We ran DFT (r2SCAN) on the substitutional Co-S pair (both on Cu sites) in cubic Cu in Fm-3m (supercell with 108 lattice sites) (remark: this method missed its lab check on indium's pairs in Cu and Ag; a lower filling of the d orbitals may be missing) and found that its binding energy (of the most stable configuration found, positive if they attract) is 0.027 eV.